DFT results

[HSE06 on r²SCAN geometries] amorphous InGaZnO4, Zn atom (neighbours O at 1.90, 2.02, 2.04 and 2.32 Å; H at 1.78 Å; nearest metal Zn at 2.93 Å; 1.78 Å from the defect) at an O vacancy holding two H (charge +1; as two H on metals; the missing O was bonded to 2 In, 1 Ga and 1 Zn; nearest metals Ga at 2.1 Å, In at 2.2 Å, Zn at 2.3 Å, In at 2.5 Å and Zn at 3.2 Å) (remark: a learned potential made the glass; the structure isn't a minimum in HSE06; this form is never the stable one in HSE06): s-like net spin within the atom's PAW radius = -0.007 electrons, p component of the local spin magnetization in the PAW sphere = 0.011 electrons, on-site d spin population (PAW sphere) = 0.045 electrons
[ωB97M-V//r²SCAN+rVV10] ClF3 adsorbed on α-cristobalite SiO2(101) with 4.9 Si-CH3 per nm², coverage 0.61 per nm², intact (remark: not checked against measurements; at best metastable, as a reacted form is lower in r2SCAN+rVV10): energy of adsorption, negative when adsorption is favorable = -0.36 eV